## alpha-Al2O3 in R-3c, No. 167, vacancy–carbon defect pair (v(Al)–C(Al)), most stable configuration of each charge state
DD-r²SCAN results
remark: the supercell may bias an open shell's anisotropy; not checked against measurements
dΔE_f/dε for (001) in-plane biaxial strain (positive in tension), q = -1, εF = 0 at the VBM: -52 meV/%
lowest slope of formation energy vs. tensile strain among defect orientations, uniaxial stress along [100], charge -1, Fermi level at the valence band maximum: -41 meV/%
upper limit over orientations of the formation energy vs. tensile strain slope, uniaxial stress along [100], charge -1, Fermi energy at the valence band edge: 17 meV/%

## HfO2 in Pca21, Al on Hf's site next to Ta on Hf's site, in its lowest form at each charge
r2SCAN results
remark: the supercell may bias an open shell's anisotropy; not checked against measurements
dΔE_f/dε for (001) in-plane biaxial strain (positive in tension), q = -1, εF = 0 at the VBM: 61 meV/%
∂E_form/∂ε for [100] uniaxial loading with free lateral relaxation, tensile strain positive, charge -1, Fermi energy at the VBM: 10 meV/%